First-principles data

PBEsol ΔSCF on r2SCAN+rVV10 geometries predicts that a C atom (in C6H18N3Zr; bonded to 3 H and N; C-N 1.45 Å; one of 5 alike) of the adsorbed product of the step Zr(NMe2)4 → Zr(NMe2)3* + NMe2* on pristine p(2×2)-reconstructed Ge(100) with buckled dimers (θ = 0.78 nm⁻²) (remark: not checked against measurements; the product may have lower forms) has a ΔEB(C 1s) referenced to the mean of 8 C atoms bonded to 3 H and N in gas-phase TDMAZ of 0.20 eV.

r2SCAN ΔSCF on r2SCAN+rVV10 geometries predicts that a C atom (bonded to 2 O and C) of intact adsorbed EtCOOH on uncovered (0001) face of cobalt (θ = 1.19 nm⁻²) (remark: not checked against measurements) has a C 1s CLS (reference: C bonded to 2 O and C in gas-phase C2H5CO2H, work function φ of the adsorbate-free surface added) of -2.55 eV, an initial-state part of the C 1s shift (relative to C bonded to 2 O and C in gaseous EtCOOH, after adding the adsorbate-free surface's work function) of 2.25 eV and a final-state (screening) part of the C 1s shift (relative to C bonded to 2 O and C in gaseous EtCOOH, after adding the adsorbate-free surface's work function) of -4.80 eV.

HSE06 ΔSCF on r2SCAN+rVV10 geometries gives a C atom (in CH3O3S; bonded to 3 H and S) of the adsorbed product of the step OH* + MeSO3H → O3SMe* + H2O on hydroxylated rutile SnO₂(110) with surface densities of 4.7 terminal and 4.7 bridging OH per nm² (θ = 0.78 nm⁻²) (remark: not checked against measurements; the product may have lower forms) an EB(C 1s) − EB(C 1s, C bonded to 3 H and S in gas-phase MeSO3H) of -1.44 eV.

RPBE ΔSCF on r2SCAN+rVV10 geometries predicts that a C atom (in C5H5; bonded to H and 2 C, and to Ti of the surface; one of 5 alike) of reacted TiCp(NMe2)3 (split into C6H18N3Ti (on Si and Ti) and C5H5 (on Ti)) on clean C54-TiSi₂(001) slab (θ = 0.64 nm⁻²) (remark: not checked against measurements; the thin slab distorts; the surface is metastable, as it has a lower form; other products may be lower) has a core-level C 1s binding-energy shift (relative to C bonded to H, 2 C and Ti in gaseous TiCp(NMe2)3, after adding the adsorbate-free surface's work function) of -1.53 eV.

r2SCAN ΔSCF on r2SCAN+rVV10 geometries predicts that a C atom (in C4H12NSi; bonded to 2 H, N and C; one of 2 alike) of the adsorbed product of the step SiH2(NEt2)2 → SiH2(NEt2)* + NEt2* on clean monoclinic HfO₂(1̄11) slab (θ = 0.76 nm⁻²) (remark: not checked against measurements; the product may have lower forms) has a C 1s CLS relative to the free SiH2(NEt2)2 molecule, C bound to 2 H, N and C of 0.06 eV, an initial-state part of the C 1s shift (relative to C bonded to 2 H, N and C in gaseous SiH2(NEt2)2) of 1.16 eV and a final-state (screening) part of the C 1s shift (relative to C bonded to 2 H, N and C in gaseous SiH2(NEt2)2) of -1.10 eV.

r2SCAN ΔSCF on r2SCAN+rVV10 geometries gives a C atom (in C7H9O2Si; bonded to 3 H and O) of the adsorbed product of the step O-SiPh(OMe)2* + H2O → O-SiPh(OH)(OMe)* + MeOH (earlier: SiPh(OMe)3 binds at O-H and loses OMe as MeOH) on SiO₂ (amorphous, 4.1 surface OH per nm²) (θ = 0.69 nm⁻²) (remark: not checked against measurements; one small patch, and a learned potential made the glass; the surface is metastable, as it has a lower form; the product may have lower forms) a core-level C 1s binding-energy shift relative to C bonded to 3 H and O in gaseous SiPh(OMe)3 of 0.32 eV.

r2SCAN ΔSCF on r2SCAN+rVV10 geometries gives a C atom (in C5HF6O2; bonded to 3 F and C; one of 2 alike) of reacted hexafluoroacetylacetone (enol) (split into C5HF6O2 (on In and Zn) and H (on O)) on bare amorphous InGaZnO4 (coverage 0.86 per nm²) (remark: not checked against measurements; one small patch, and a learned potential made the glass; other products may be lower; less sure, as electrons probably drifted into a level that the hole pulls down) a C 1s core-level shift relative to C bonded to 3 F and C in gas-phase Hhfac, averaged over 2 such atoms of -0.81 eV and a final-state (screening) part of the C 1s shift (relative to C bonded to 3 F and C in gaseous Hhfac, a mean over 2 such atoms) of -1.13 eV.

PBEsol ΔSCF on r2SCAN+rVV10 geometries gives a C atom (bonded to 3 H and N, and to Zr of the surface) of intact adsorbed HfCp(NMe2)3 on clean monoclinic ZrO₂(1̄11) slab (θ = 0.75 nm⁻²) (remark: not checked against measurements) a shift in C 1s core-electron binding energy (CEBE) from C coordinated to 3 H and one N in an isolated HfCp(NMe2)3 molecule of -0.07 eV.